Simulation summary

- reaction Sc(acac)3(g) + SiH2I2(g) → ScSi(s) + 9/2 C2H2(g) + 6 CO(g) + 7 H2(g) + 2 I(g), acac: acetylacetonate: ωB97M(2) with measured sublimation enthalpies and rev-vdW-DF2's formation energy of the solid (remark: the same calculation in ωB97M-V missed its lab check) reaction enthalpy at 298 K 24.20 eV